Calculated properties

MgCd2SeTe2 (space group Immm) by HSE06 (remark: doubtful: it includes the strain energy of another functional's geometry) → formation energy -0.64 eV/atom
Pd7Al (space group I4/mmm) by vdW-DF (remark: doubtful: it includes the strain energy of another functional's geometry) → formation energy -0.27 eV/atom
Sn2VTaSe8 (space group P-1) by optB88-vdW (remark: doubtful: it includes the strain energy of another functional's geometry) → formation energy -0.53 eV/atom
Na4AgCl5 (space group Immm) by r2SCAN → formation energy -1.80 eV/atom
HgSnS2 (space group P-3m1) by WC → formation energy -0.27 eV/atom
WLu6O12 (space group R-3) by HSE06 → formation energy -3.45 eV/atom
Sr6SSe3Te2 (space group C2/m) by SCAN+rVV10 (remark: doubtful: it includes the strain energy of another functional's geometry) → formation energy -2.21 eV/atom
TiSe3 (space group Cmcm) by LDA → formation energy -0.90 eV/atom
NiSiP2 (space group P-4m2) by GAM → formation energy -0.14 eV/atom
ordered In0.25Al0.75Sb0.75As0.25 (space group P3m1) by SCAN+rVV10 → formation energy -0.21 eV/atom
Sc3Ga (space group P63/mmc) by rMS-RPBEl → formation energy -0.32 eV/atom
ordered SrZn1.5Cd2.5 (space group P-4m2) by WC (remark: doubtful: it includes the strain energy of another functional's geometry) → formation energy -0.22 eV/atom
CdHg2O3 (space group Cmc21) by SevenNet-l3i5 (machine-learned potential) → formation energy -0.46 eV/atom
PbTiAs2O8 (space group C2/m) by r2SCAN → formation energy -1.90 eV/atom
Cr4YC4 (space group I4/m) by r2SCAN (remark: doubtful) → formation energy -0.20 eV/atom
Cu2Nb5 (space group I4/mmm) by MACE-MPA-0 (machine-learned potential) → formation energy 0.02 eV/atom
GaNiLa2O6 (space group C2/m), spins ferromagnetic by r2SCAN → formation energy -2.75 eV/atom
Pd2Ge3 (space group P63/mmc) by PBEsol → formation energy -0.32 eV/atom
ordered Mg0.5Cd0.5Zn2Rh4Sn (space group I4/mmm) by optPBE-vdW → formation energy -0.42 eV/atom
AlMo4Ti5 (space group P4/mmm) by PET-OMAD-S (machine-learned potential) → formation energy -0.16 eV/atom
ZrKCl3 (space group P63/mmc) by PET-OMat-S (machine-learned potential) → formation energy -1.80 eV/atom
Nb2SiSe2 (space group R-3m) by r2SCAN+D3(BJ) → formation energy -0.68 eV/atom
Cu5W (space group Amm2) by PET-OMat-S (machine-learned potential) → formation energy 0.23 eV/atom
Mn3Co2IrSi6 (space group C2/m) by r2SCAN-L → formation energy -0.29 eV/atom
CaPdSi3 (space group Cmmm) by optB86b-vdW (remark: doubtful: it includes the strain energy of another functional's geometry) → formation energy -0.49 eV/atom
InZnTm (space group P63/mmc) by r2SCAN → formation energy -0.44 eV/atom
SnNi2V (space group P21/m) by BEEF-vdW (remark: doubtful: it includes the strain energy of another functional's geometry) → formation energy -0.11 eV/atom
AlCuIrZr (space group P-43m) by PBEsol → formation energy -0.57 eV/atom
AlGa3AsSb3 (space group P3m1) by PET-OMat-S (machine-learned potential) → formation energy -0.16 eV/atom
Hf7Ta (space group I4/mmm) by OFR2 (remark: doubtful: it includes the strain energy of another functional's geometry) → formation energy 0.16 eV/atom
CdNi3 (space group I4/mmm) by RPA@PBEsol (remark: doubtful: it includes the strain energy of another functional's geometry) → formation energy 0.06 eV/atom
Al4NPAs2 (space group P3m1) by vdW-DF-C09 (remark: doubtful: it includes the strain energy of another functional's geometry) → formation energy -0.54 eV/atom